Simulation summary

silver gold tantalum sulfide Ag2AuTaS4 [Pmn2_1], (110) face by r2SCAN+rVV10 -> ionization potential (IP) 5.70 eV
silver tantalum sulfide Ag3TaS4 [Pmn2_1], (010) face by r2SCAN+rVV10 -> ionization potential (IP) 6.01 eV
Na2Mg2AlP3O12(100) [C2] by DFT-r2SCAN -> ionization potential (IP) 6.76 eV
IrCrTeO6(110) [P4_2nm] by DFT-r2SCAN -> ionization potential (IP) 5.97 eV
strontium calcium oxide SrCa5O6 [C2/m], (131) face by DFT-r2SCAN -> ionization potential (IP) 4.10 eV
sodium bismuth telluride NaBiTe2 [Fd-3m], (100) face by DFT-r2SCAN -> ionization potential (IP) 5.08 eV
PdTl2As2Se5(100) [C2/c] by r2SCAN+rVV10 -> ionization potential (IP) 4.67 eV
3R-copper indium oxide(01-12) by r2SCAN+rVV10 -> ionization potential (IP) 4.93 eV